Computed values

Task: estimate the r2SCAN result for an O atom (bonded to 1 In, 1 Ga and 2 Zn; 3.03 Å from the defect) at an O vacancy (charge +2; the missing O was bonded to 1 In and 3 Zn; nearest metals Zn at 1.9 Å, Zn at 2.1 Å, In at 2.6 Å, Zn at 2.9 Å and Ga at 3.3 Å) in InGaZnO4 quenched into the amorphous state at 270 K ps⁻¹ (remark: such values missed their lab check; a learned potential made the glass; includes a lasting rearrangement of the glass).
Answer: quadrupole coupling C_Q of ¹⁷O -2.73 MHz and field-gradient asymmetry η 0.76